Simulation summary

Ti₅CN₄ (space group C2/m, #12), point defect V_Ti (q = 0) (next to 6 N), 30-site supercell by r2SCAN meta-GGA => average outward movement of the atoms coordinating the defect site 0.092 Å, maximum host-atom displacement 0.126 Å
ordered Si₀.₀₆₂₅Ge₀.₉₃₇₅ (space group P3m1, #156), point defect Si_Ge (q = 0) (site 4 of 15), 48-site supercell by GGA-PBEsol => average outward movement of the atoms coordinating the defect site -0.041 Å, maximum host-atom displacement 0.043 Å
1T-hafnium diselenide (space group P3̄m1, #164), point defect V_Se (q = 0), 27-site supercell by PBE+D3(BJ) => average outward movement of the atoms coordinating the defect site 0.309 Å, maximum host-atom displacement 0.310 Å
ordered InAs₀.₂₅Sb₀.₅P₀.₂₅ (space group Pm, #6), point defect V_In (q = 0) (next to 1 P and 3 Sb), 32-site supercell by GGA-PBE => average outward movement of the atoms coordinating the defect site -0.433 Å, maximum host-atom displacement 0.729 Å
HfVO₄ (space group Cmmm, #65), point defect v_V (q = 0), 24-site supercell by GGA-PBEsol => average outward movement of the atoms coordinating the defect site 0.194 Å, maximum host-atom displacement 0.336 Å
RbZn₄As₃ (space group P4/mmm, #123), point defect As_Zn (q = 0), 32-site supercell by r2SCAN meta-GGA => average outward movement of the atoms coordinating the defect site 0.064 Å, maximum host-atom displacement 0.193 Å
ordered Cd₀.₅Hg₀.₅Se (space group P3m1, #156), point defect V_Se (q = 0) (next to 1 Cd and 3 Hg), 36-site supercell by GGA-PBE => average outward movement of the atoms coordinating the defect site -0.103 Å, maximum host-atom displacement 1.753 Å
6H-zinc sulfide, point defect V_Zn (q = 0) (site 3 of 3), 36-site supercell by GGA-PBEsol => average outward movement of the atoms coordinating the defect site -0.085 Å, maximum host-atom displacement 0.102 Å
ordered In₀.₂₅Ga₀.₇₅N (space group P3m1, #156), point defect V_Ga (q = 0) (site 3 of 3), 32-site supercell by r2SCAN meta-GGA => average outward movement of the atoms coordinating the defect site 0.225 Å, maximum host-atom displacement 0.225 Å
rock-salt tin telluride, point defect V_Te (q = 0), 32-site supercell by GGA-PBEsol => average outward movement of the atoms coordinating the defect site -0.181 Å, maximum host-atom displacement 0.607 Å
Ta₂NbVN₄ (space group Cm, #8), neutral vanadium-on-Ta antisite (site 1 of 2), 24-site supercell by GGA-PBE => average outward movement of the atoms coordinating the defect site -0.022 Å, maximum host-atom displacement 0.036 Å
LiB₂C₄ (space group Cmmm, #65), point defect C_B (q = 0), 28-site supercell by GGA-PBE => average outward movement of the atoms coordinating the defect site -0.072 Å, maximum host-atom displacement 0.073 Å